Simulation summary

* Zn2NCl(100) surface (Pna2_1, orthorhombic), 9.1 Å slab: PBE+D3 (remark: doubtful: it includes the strain energy of another functional's geometry) surface energy per unit area 0.8 J/m^2
* CoFe (Imma), (001) surface, 7.9 Å film: PBEsol E_vac − E_F 5.0 eV
* ordered CdSe0.75Te0.25 (Cm, monoclinic), As_{Se} center (site 2 of 3), 1 out of 12: LDA (remark: doubtful: it includes the strain energy of another functional's geometry) ΔE_sub 1.8 eV
* sodium yttrium chloride (R-3, rhombohedral): HSE06@PBE calculated minimum direct band gap 7.004 eV